DFT results

We ran r2SCAN shifted to the HSE06 gap on KMg(SO₄)₂ (space group P1̄, no. 2) and found that its index of refraction at 589 nm for light polarized 45° from the c-axis is 0.00, its principal refractive index at 589 nm (54° from a) is 1.51 and its refractive index for 589 nm light polarised at an angle of 40° to the b-axis is 1.57.

We ran r²SCAN on RbSeO3F (space group Pnma) and found that its calculated smallest direct gap is 4.36 eV.

When Sc₂Rh₅SnGe₂ (space group P4/mbm, no. 127) is calculated with r²SCAN, the absorptive part ε2 of the interband dielectric function averaged from 800 to 2500 nm is 28.

When C₁₁H₁₂OS₂ (space group P1̄, no. 2) is calculated with r2SCAN+rVV10, the second-order elastic constant C45 is 2.9 GPa, the second-order elastic constant C46 is -3.0 GPa and the second-order elastic constant C56 is -5.1 GPa.

When Rb3CaCe2Se6 (space group C2/m) is calculated with r2SCAN+rVV10, the occupied Se 4p band center relative to the Fermi level is -1.97 eV.

When Nb4CAs2 (space group Pbam) is calculated with r²SCAN, the Nb 4d projected DOS at the Fermi level (states/eV per Nb atom) is 0.62, the C 2p projected DOS at the Fermi level (states/eV per C atom) is 0.073, the As 4s projected DOS at the Fermi level (states/eV per As atom) is 0.017 and the As 4p projected DOS at the Fermi level (states/eV per As atom) is 0.11.

We ran r²SCAN on Ce₂YTiN₅ (space group Cmc2₁, no. 36) and found that its electron effective mass m* is 5.60 mₑ.

When C₁₄H₁₆CuN₂O₆ (space group P2₁/c, no. 14) is calculated with r2SCAN+rVV10, the conduction-band density-of-states effective mass is 19 mₑ, the effective conduction band density of states (300 K) is 2.1e+21 per cm³, the spacing of the two lowest conduction bands in the spin channel of the CBM is 1.02 eV, the valence band DOS mass is 20 mₑ, the effective density of states for holes at T = 300 K is 2.2e+21 per cm³ and the ΔE to next VB (same spin) is 0.18 eV.